DFT results

compound & symmetry & system & method & remark & E_surf [J/m2] \\
\hline
WC-type NbN(11-20) & - & d_slab = 7.3 Å & PBE & doubtful: it includes the strain energy of another functional's geometry & 2.87 \\
SnGe3Te4 & Cm & (010) surface, 10.6 Å film & PBEsol & - & 0.39 \\
Si2 Sr1(11-20) & P-3m1 & d_slab = 7.9 Å & vdW-DF-cx & doubtful: it includes the strain energy of another functional's geometry & 0.85 \\
Al2 Cu1 Ni1 Pt1(11-20) & P3m1 & d_slab = 8.1 Å & PBE & doubtful: it includes the strain energy of another functional's geometry & 1.41 \\
Co1 P1 W1(001) & Pnma & d_slab = 6.7 Å & PET-OMat-S (machine-learned potential) & - & 2.36 \\
wurtzite CdS(11-20) & - & d_slab = 4.1 Å & r2SCAN & - & 0.38 \\
LaAu & Cmcm & (010) surface, 11.4 Å film & PBE & doubtful: it includes the strain energy of another functional's geometry & 0.90 \\
CaFe2P2 & I4/mmm & (100) surface, 3.8 Å film & MACE-MPA-0 (machine-learned potential) & - & 1.86 \\